First-principles data

When a slab model of the orthorhombic Pca21 HfO₂ (111) surface (free-standing, 6 cation layers) (polar axis c, with 1 × (OH⁻ added on the positive face and H⁺ added on the negative face), doped with 2 La for Hf and 1 O vacancy per 45 Å² cell, dopants in the outermost cation layer at the polarization's positive face) is calculated with PBEsol on r²SCAN+rVV10 geometries (remark: the same calculation in r2SCAN+rVV10 missed its lab check), the segregation energy E_seg relative to the centre of the film (negative if favourable) is -1.390 eV per La.